Simulation summary

WMoGe4 [P4/mmm], (110) surface, 11.7 Å film
functional: r2SCAN+SOC
workfunction: 4.31 eV

tetragonal In2TeS4 [I4/m], (100) face, 10.9 Å slab
functional: HLE17
VBM depth below vacuum: 7.51 eV

Ba3Al2Sn2, (100) film, about 11 Å thick, with Ga for the outermost Al
functional: DFT-PBEsol
calculated band gap: 0.00 eV

hexagonal BiSnAu2 [P-6m2]
functional: HISS
D(E) averaged from about 0.2 eV below to about 0.2 eV above EF: 0.377 states/eV per atom

tetragonal Al2Au2Sr [P4/nmm]
functional: DFT-HSE06
D(E) averaged from about 0.4 eV below to about 0.4 eV above EF: 0.398 states/eV per atom

tetragonal Pt4Mo [I4/mmm], silver substitutional on platinum (next to 12 Pt), Ag doping level: 12.5%
functional: revTPSS
D(E) averaged from about 0.4 eV below to about 0.4 eV above EF: 0.841 states/eV per atom

Cu2ZnGeTe4 [I-42m], Co substituting for Ge, 1 in 4
functional: DFT-HSE06
remark: doubtful: it includes the strain energy of another functional's geometry
ΔE_sub: 0.34 eV

orthorhombic Sn8AuCu [C222]
functional: DFT-PBEsol
calculated band gap: 0.00 eV